Simulation summary

Q: What does r2SCAN give for LaHgGa2Al4 (P4/mmm)?
A: The electronic DOS in a window of about ±0.2 eV centered on the Fermi energy is 0.310 states/eV per atom, the G_VRH is 38.80 GPa, the modulus of elasticity (Hill average) is 99.39 GPa, the C11 is 100.7 GPa, the C12 is 61.40 GPa and the C13 is 54.80 GPa.

Q: What does PBEsol give for Mn₅ZnGa₄ (P4/mmm) (+1.6% biaxial strain in the (001) plane)?
A: The volume per atom is 12.9 Å3/atom.

Task: estimate the r²SCAN+SOC result for LuOH (R3̄m).
Answer: conduction-band effective mass 0.72 m_e

Q: What does r2SCAN give for Ti₂Te (P6₃/mmc)?
A: The volume per atom is 20.2 Å3/atom.

Task: estimate the PBEsol result for Ti₈SnGeN₄O₂ (Imm2).
Answer: electronic DOS in a window of about ±0.4 eV centered on the Fermi energy 0.502 states/eV per atom

Task: estimate the r²SCAN+D3(BJ) result for SnPt₄S₃Se₇ (P3m1) (-0.75% biaxial strain in the (0001) plane).
Answer: volume per atom 21.2 Å3/atom

Q: What does r²SCAN+rVV10 give for PtSi2O4 (P21/c) (-3% uniaxial strain along [100])?
A: The maximum distance from O to its first-shell neighbors is 2.198 Å and the average lateral strain is 0.964 %.

Task: estimate the TPSS result for Cs₂BaGe₂Te₄ (C2/m).
Answer: calculated E_g 0.61 eV

Q: What does r2SCAN give for CsGeBiBr₆ (P312)?
A: The C33 is 10.94 GPa, the C44 is 4.93 GPa, the ν_VRH is 0.358, the polycrystalline longitudinal elastic wave velocity v_l is 2.045 km s⁻¹, the transverse elastic wave velocity in the polycrystal is 0.961 km s⁻¹ and the Debye characteristic temperature from elastic data is 92.49 K.

Q: What does PBEsol give for SmAuGe (Cmc2₁)?
A: The volume per atom is 21.9 Å3/atom.

Task: estimate the TM result for O1-nickel dioxide.
Answer: conduction-band effective mass 0.86 m_e

Task: estimate the r2SCAN result for LaZnSi₂ (P2₁/m) (+1.5% uniaxial strain along [100], other dimensions held).
Answer: nearest-neighbor distance averaged over all atoms 2.628 Å, distance from zinc to the closest atom in its first coordination shell 2.424 Å and maximum distance from Zn to its first-shell neighbors 2.554 Å